Simulation summary

Task: estimate the PBEsol result for Lu4Ru7Ge6 (Im-3m) (r²SCAN geometry).
Answer: ρ₀λ figure of merit in the constant-mean-free-path approximation 23.9 ×10⁻¹⁶ Ω m²

Task: estimate the r²SCAN result for SnMo6S8 (R-3) (r2SCAN structure).
Answer: resistivity–mean free path product for transport along a, constant-λ approximation 34.5 ×10⁻¹⁶ Ω m², resistivity–mean free path product for transport along c, constant-λ approximation 25.6 ×10⁻¹⁶ Ω m² and resistivity-mean free path product ρλ in the constant-λ approximation (from the orientationally averaged conductivity) 30.9 ×10⁻¹⁶ Ω m²